| formula | case | theory | remark | result |
|---|---|---|---|---|
| dissociation of adsorbed O2 into 2 O adatoms on Ru(0001) with CO preadsorbed at 5.9 nm⁻² | lateral cell area: 1.02 nm² | harmonic transition-state theory on optB88-vdW//rev-vdW-DF2 | the same calculation in rev-vdW-DF2 missed its lab check on clean surfaces' barriers; any barrier to entering the layer is left out; no saddle, as the path falls straight to the products | log10 of the reactive sticking probability at 300 °C, assuming no blocking by the layer 0.0 |
| the reaction Mo((CH3)3CN)2(N(CH3)2)2* → Mo(CH3C(CH2)(CH3)N)((CH3)3CN)(N(CH3)2)2* + H* on Mo(110) precovered with 4.6 CO per nm² | 1.75 nm² cell | harmonic transition-state theory on optB88-vdW//rev-vdW-DF2 | the same calculation in rev-vdW-DF2 missed its lab check on clean surfaces' barriers; any barrier to entering the layer is left out; may be too fast, as any rise to the separated fragments isn't counted | log10 of the reactive sticking probability at 300 °C, assuming no blocking by the layer 0.0 |
| reaction Ir(cod)(Cp)* → Ir(cyclo[CCH2CH2CHCHCH2CH2CH])(Cp)* + H* on Ir(211) precovered with 7.7 CO per nm² | 1.82 nm² cell, cod: 1,5-cyclooctadiene | harmonic transition-state theory on optB88-vdW//rev-vdW-DF2 | the same calculation in rev-vdW-DF2 missed its lab check on clean surfaces' barriers; any barrier to entering the layer is left out; may be too fast, as any rise to the separated fragments isn't counted | log10 of the reactive sticking probability at 300 °C, assuming no blocking by the layer 0.0 |
| Cl elimination from adsorbed SiHCl3 to adsorbed SiHCl2 on Si-terminated PtSi(011) (lattice axes b < a < c) carrying 5.1 F/nm² | lateral cell area: 1.58 nm² | harmonic transition-state theory on RPBE//rev-vdW-DF2 | - | log10 of the reactive sticking probability at 300 °C, assuming no blocking by the layer -29.9 |
| the reaction Co(EtCp)2* → Co(cyclo[C(CHCH3)CHCHCHCH])(EtCp)* + H* on Si-terminated CoSi2(111) precovered with 5.4 Cl per nm² | 1.49 nm² cell | harmonic transition-state theory on optB88-vdW//rev-vdW-DF2 | the same calculation in rev-vdW-DF2 missed its lab check on clean surfaces' barriers; may be too fast, as any rise to the separated fragments isn't counted | log10 of the reactive sticking probability at 300 °C, assuming no blocking by the layer 0.0 |
| the reaction RhCl(CO)2* → RhCl(CO)* + CO* on Rh(211) precovered with 10.3 B per nm² | 1.07 nm² cell | harmonic transition-state theory on RPBE//rev-vdW-DF2 | may be too fast, as any rise to the separated fragments isn't counted | log10 of the reactive sticking coefficient at 300 °C 0.0 |
| surface reaction Al(CH3)2Cl(ads) → Al(CH3)2(ads) + Cl(ads) on Al/Sc-terminated Al3Sc(111) initially covered with CH3 at 8.6 per nm² | lateral cell area: 1.16 nm² | harmonic transition-state theory on RPBE//rev-vdW-DF2 | may be too fast, as any rise to the separated fragments isn't counted | log10 of the reactive sticking probability at 300 °C, assuming no blocking by the layer -25.8 |
| the reaction Si3H8* → SiH3SiH2SiH2* + H* on Si-terminated tetragonal MoSi2(112) precovered with 1.8 C6H6 per nm² | 1.65 nm² cell | harmonic transition-state theory on rev-vdW-DF2 | this method missed its lab check on clean surfaces' barriers; any barrier to entering the layer is left out | log10 of the reactive sticking probability at 300 °C, assuming no blocking by the layer -5.0 |
| the reaction TaF5* → TaF4* + F* on Al-terminated Al3Ta(110) precovered with 7.2 CH3 per nm² | 1.4 nm² cell | harmonic transition-state theory on optB88-vdW//rev-vdW-DF2 | the same calculation in rev-vdW-DF2 missed its lab check on clean surfaces' barriers; the layer has a lower arrangement that the search missed; the saddle has no imaginary mode on a rigid slab; the layer rearranges into a lower form than its reference; any barrier to entering the layer is left out; may be too fast, as any rise to the separated fragments isn't counted | log10 of the reactive sticking probability at 300 °C, assuming no blocking by the layer -4.3 |
| the reaction SiH3N(CH3)2* → SiH2N(CH3)2* + H* on Co/Si-terminated CoSi(100) precovered with 3.2 Me-amd per nm² | 1.56 nm² cell, Me-amd: N,N'-dimethylacetamidinate | harmonic transition-state theory on rev-vdW-DF2 | this method missed its lab check on clean surfaces' barriers; the layer has a lower arrangement that the search missed; any barrier to entering the layer is left out; may be too fast, as any rise to the separated fragments isn't counted | log10 of the reactive sticking probability at 300 °C, assuming no blocking by the layer -2.5 |
| reaction Al(N(CH3)2)3* → Al(N(CH3)2)2* + N(CH3)2* on Al-terminated θ-CuAl2(001) precovered with 21.9 Cu per nm² | lateral cell area: 1.83 nm² | harmonic transition-state theory on RPBE//rev-vdW-DF2 | the layer has a lower arrangement that the search missed; the surface itself rearranges; the layer rearranges into a lower form than its reference; the layer is metastable; may be too fast, as any rise to the separated fragments isn't counted | log10 of the reactive sticking coefficient at 300 °C -5.9 |
| reaction Ni(EtCp)2* → Ni(cyclo[C(CHCH3)CHCHCHCH])(EtCp)* + H* on Ni/Si-terminated NiSi(111) precovered with 5.2 Cl per nm² | lateral cell area: 1.54 nm² | harmonic transition-state theory on rev-vdW-DF2 | this method missed its lab check on clean surfaces' barriers; the layer rearranges into a higher form than its reference, and a lower one may exist; the search may have missed a lower arrangement of the layer; any barrier to entering the layer is left out; may be too fast, as any rise to the separated fragments isn't counted | log10 of the reactive sticking probability at 300 °C, assuming no blocking by the layer -1.7 |
| reaction Ru(acac)3* → Ru(CH3C(O)CC(CH3)O)(acac)2* + H* on Al-terminated RuAl(100) precovered with 2.5 CH3 per nm² | 1.61 nm² cell, acac: acetylacetonate | harmonic transition-state theory on r²SCAN+rVV10//rev-vdW-DF2 | the same calculation in rev-vdW-DF2 missed its lab check on clean surfaces' barriers; any barrier to entering the layer is left out; may be too fast, as any rise to the separated fragments isn't counted | log10 of the reactive sticking probability at 300 °C, assuming no blocking by the layer 0.0 |
| F transfer to the surface (MoF5* → MoF4* + F*) on the Si-terminated Mo3Si(110) slab with a preadsorbed H layer of 14.8 atoms nm⁻² | lateral cell area: 1.35 nm² | harmonic transition-state theory on optB88-vdW//rev-vdW-DF2 | the same calculation in rev-vdW-DF2 missed its lab check on clean surfaces' barriers; the layer rearranges into a higher form than its reference, and a lower one may exist; may be too fast, as any rise to the separated fragments isn't counted; further bonds break past the saddle | log10 of the reactive sticking probability at 300 °C, assuming no blocking by the layer 0.0 |
| dissociation step O2(ad) → 2 O(ad) on tetragonal WSi2(112) with Si termination and 12.9 × 10¹⁴ preadsorbed O atoms per cm² | lateral cell area: 1.24 nm² | harmonic transition-state theory on RPBE//rev-vdW-DF2 | the surface itself rearranges; the layer rearranges into a higher form than its reference, and a lower one may exist; may include a further rebuilding of the surface; any barrier to entering the layer is left out | log10 of the reactive sticking probability at 300 °C, assuming no blocking by the layer 0.0 |
| Br transfer to the surface (TiBr4* → TiBr3* + Br*) on the Al-terminated Al3Ti(110) slab with a preadsorbed H layer of 17.1 atoms nm⁻² | lateral cell area: 1.4 nm² | harmonic transition-state theory on r²SCAN+rVV10//rev-vdW-DF2 | the same calculation in rev-vdW-DF2 missed its lab check on clean surfaces' barriers; the layer rearranges into a higher form than its reference, and a lower one may exist; the search may have missed a lower arrangement of the layer; any barrier to entering the layer is left out; may be too fast, as any rise to the separated fragments isn't counted | log10 of the reactive sticking probability at 300 °C, assuming no blocking by the layer 0.0 |